[RPBE] L12 Al3Sc Σ5 (210)[001] symmetric tilt boundary with Mg replacing Al, solute concentration per unit boundary area: 0.89 nm⁻² (remark: not checked against measurements): minimum E_seg with respect to an equivalent bulk Al3Sc site (negative if bound) = -0.16 eV